According to PBEsol, MgZn2S2Te (Imm2, orthorhombic) has a theoretical lowest direct bandgap of 1.219 eV. At the HSE06 level, the (110) surface of inverse Heusler Mn2CoGa (F-43m) (8.0 Å film) (remark: doubtful: it includes the strain energy of another functional's geometry) shows an E_surf of 1.25 J m⁻². At the HSE06 level, ScPtZn (P-62m) shows an average volume per atom of 17.5 A^3/atom. According to r2SCAN, the (11-20) MgZn3S3Se surface (P3m1, trigonal) (5.8 Å thick) has an E_surf of 0.54 J m⁻². At the PET-OMat-S (machine-learned potential) level, CoNiIn6 (Pmn21) shows an incompressibility of 63 GPa. At the HISS level, PdW15 (R-3m, rhombohedral) (pair in the close arrangement) (remark: doubtful: it includes the strain energy of another functional's geometry) shows an E(pair) − E(isolated defects) of -0.549 eV. According to AM05, a (10-10) slab of FeB2 (iron diboride) (P6_3/mmc, hexagonal) (9.6 Å thick) (remark: doubtful: it includes the strain energy of another functional's geometry) has an E_surf of 2.87 J m⁻². At the HSE06+D3(BJ) level, a 2D slab of As3Se4 (R-3m, rhombohedral) (thickness 1 layer) shows a theoretical energy band gap of 0.00 eV. According to HSE06, Cd substituting for Mg in SrMg4Y3 (P4/mmm) (1 in 16) has an average DOS within approximately ±0.4 eV of the Fermi level of 0.770 states/eV per atom. At the r2SCAN+D3(BJ) level, Ba5As2 (C2/c, monoclinic) shows an average DOS within approximately ±0.4 eV of the Fermi level of 0.834 states/eV per atom. According to r2SCAN, Pd4Se (P-421c) has an average DOS within approximately ±0.4 eV of the Fermi level of 0.532 states/eV per atom. According to PBEsol, a neutral Cr vacancy in ZnCr2Te4 (Fd-3m) (28-atom cell, from the pure elements) has a formation energy of 1.31 eV. According to WC, a 2D slab of ScBiTe3 (remark: doubtful) has an IP of 5.95 eV. According to HSE06, the (11-20) surface of KRhSe2 (R-3m) (5.8 Å film) (remark: doubtful: it includes the strain energy of another functional's geometry) has an E_surf of 0.73 J m⁻². At the PBEsol level, the (001) CaCoF4 surface (I4_1/a, tetragonal) (8.2 Å thick) shows a maximum local spin moment of 2.543 μB. According to r2SCAN, a neutral Rh vacancy in LaRh2CoGa4 (R-3m) (32-atom cell) has a mean outward NN displacement Δr around the defect of -0.077 angstrom and a maximum atomic displacement in the host lattice of 0.197 angstrom.